Calculated properties

formula; system; functional; result
AlN (wurtzite), Zr content 18.8% of cation sites, compensating cation vacancies 6.25% of cation sites; stress-free, Al36Zr9N48 SQS supercell, one configuration; r2SCAN+rVV10; "Al effective coordination number 4.0; mean bond distance of Al to its bonded neighbours 1.897 angstrom; Zr effective coordination number 4.1; mean bond distance of Zr to its bonded neighbours 2.083 angstrom; N effective coordination number 3.6; mean bond distance of N to its bonded neighbours 1.919 angstrom"
layered hexagonal AlN co-doped with 8.33 cat% B and 8.33 cat% Lu, held flat; stress-free, Al40B4Lu4N48 SQS supercell, one configuration; r2SCAN+rVV10; "Al effective coordination number 4.3; mean bond distance of Al to its bonded neighbours 1.937 angstrom; B effective coordination number 2.8; mean bond distance of B to its bonded neighbours 1.556 angstrom; Lu effective coordination number 4.5; mean bond distance of Lu to its bonded neighbours 2.136 angstrom"